{"formula": "Ga-Zn-O in the amorphous phase (Ga:Zn at. ratio 1:2)", "case": "O atom (bonded to 1 Ga and 3 Zn; 3.02 Å from the defect) at interstitial H (charge +1; as a hydroxyl; nearest metals Zn at 2.4 Å, Ga at 2.4 Å, Zn at 2.5 Å, Zn at 2.7 Å and Ga at 2.9 Å)", "xc": "r2SCAN", "remark": "not checked against measurements; a learned potential made the glass; without the cell's charged background, about 0.2 eV higher per unit of positive charge; with the core hole its sign may differ", "O 1s BE shift (initial state only) vs. mean O BE of the defect-free film [eV]": 0.16, "initial-state oxygen 1s core-electron binding energy minus that of the same atom without the defect [eV]": -0.13}
{"formula": "amorphous In-Ga oxide (In:Ga = 2:1)", "case": "O atom (bonded to 4 In; 3.34 Å from the defect) at interstitial H (charge +1; as a hydroxyl; nearest metals In at 2.5 Å, Ga at 2.6 Å, In at 2.6 Å, Ga at 2.8 Å and In at 2.8 Å)", "xc": "r2SCAN", "remark": "not checked against measurements; a learned potential made the glass; without the cell's charged background, about 0.2 eV higher per unit of positive charge; with the core hole its sign may differ", "O 1s BE shift (initial state only) vs. mean O BE of the defect-free film [eV]": -0.17, "initial-state oxygen 1s core-electron binding energy minus that of the same atom without the defect [eV]": 0.10}
{"formula": "amorphous In-Zn oxide (In:Zn = 2:1)", "case": "O atom (bonded to 3 In; 3.55 Å from the defect) at interstitial H (charge -1; as H on metal; nearest metals In at 1.8 Å, In at 1.8 Å, In at 3.2 Å, In at 3.5 Å and In at 3.6 Å)", "xc": "r2SCAN", "remark": "not checked against measurements; a learned potential made the glass; usually not the lowest form at this charge; includes a lasting rearrangement of the glass; without the cell's charged background, about 0.2 eV higher per unit of positive charge; with the core hole its sign may differ", "O 1s BE shift (initial state only) vs. mean O BE of the defect-free film [eV]": -0.32, "initial-state oxygen 1s core-electron binding energy minus that of the same atom without the defect [eV]": -0.09}
{"formula": "Ga-Zn-O in the amorphous phase (Ga:Zn at. ratio 2:1)", "case": "O atom (bonded to 2 Ga and 1 Zn; 2.53 Å from the defect) at interstitial H (charge +1; as a hydroxyl; nearest metals Zn at 2.3 Å, Ga at 2.4 Å, Zn at 2.8 Å, Ga at 3.0 Å and Ga at 3.1 Å)", "xc": "r2SCAN", "remark": "not checked against measurements; a learned potential made the glass; without the cell's charged background, about 0.2 eV higher per unit of positive charge; with the core hole its sign may differ", "O 1s BE shift (initial state only) vs. mean O BE of the defect-free film [eV]": -0.14, "initial-state oxygen 1s core-electron binding energy minus that of the same atom without the defect [eV]": 0.02}